First-principles data

We ran r2SCAN ΔSCF on r2SCAN+rVV10 geometries on an O atom (in C6H20HfLaN3O2; bonded to 2 H and La; donating an H bond to O) of the adsorbed product of the step La-O-H* + Hf(NMe2)4 → La-O-Hf(NMe2)3* + HNMe2 (earlier: LaCp3 binds at O-H and loses Cp as CpH, then H2O replaces the grafted group's Cp with OH, releasing CpH (twice)) on (101) surface of α-cristobalite SiO2 with a single-silanol density of 4.9 nm⁻² (adsorbed at an areal density of 0.61/nm²) (remark: not checked against measurements; the product may have lower forms; less sure, as electrons probably drifted into a level that the hole pulls down) and found that its oxygen 1s core-electron binding energy shift (ΔCEBE) from O bonded to 2 H in gaseous H2O is -0.37 eV and its screening contribution to the O 1s binding energy shift with respect to O bound to 2 H atoms in gaseous H2O is -1.73 eV.
When an O atom (bonded to 3 Ga at 1.86 to 2.02 Å and 1 Zn at 2.12 Å; 6.3 Å into the amorphous InGa3Zn2O8 from the interface) in a stack of amorphous HfO2 on amorphous InGa3Zn2O8 is calculated with r2SCAN ΔSCF on HSE06 geometries (remark: atoms' shifts narrowly missed their lab check; one small model of the interface), the O 1s chemical shift from the average binding energy in the bulk-like region of the amorphous InGa3Zn2O8 is 1.03 eV.
When an O atom (neighbours Ga at 1.82 Å (which has 4 O), Zn at 2.03 Å (4 O), In at 2.10 Å (6 O)) in a-InGaZnO4 cooled at a rate of 3 × 10¹² K/s (defect-free quenched configuration #5) is calculated with HSE06 ΔSCF on r2SCAN geometries (remark: not checked against measurements; a learned potential made the glass), the ΔEB(O 1s) with respect to the pristine-film O average is -0.05 eV.
When an O atom (bonded to 2 Si at 1.77 to 1.79 Å and 1 Al at 1.91 Å; 4.6 Å from the defect's centre; 0.4 Å into the amorphous Al2O3 from the interface) at an O vacancy (charge +2; 0.6 Å into the amorphous Al2O3 from the interface) in a stack of amorphous Al2O3/amorphous SiO2 heterostructure is calculated with PBEsol ΔSCF on HSE06 geometries (remark: atoms' shifts narrowly missed their lab check; one small model of the interface), the defect-induced shift in the O 1s binding energy of the same atom is 2.90 eV, the initial-state contribution to the O 1s core-level shift relative to the same atom without the defect is 3.07 eV and the O 1s chemical shift due to final-state effects, relative to the same atom in the defect-free system is -0.17 eV.